DFT results

La2RhIrGe4 (Amm2) was studied in DFT-r2SCAN, where its average volume of lanthanum atoms by Bader partitioning equals 22.0 Å³, its average volume of rhodium atoms by Bader partitioning equals 20.2 Å³, its average volume of iridium atoms by Bader partitioning equals 22.9 Å³ and its average volume of germanium atoms by Bader partitioning equals 19.8 Å³.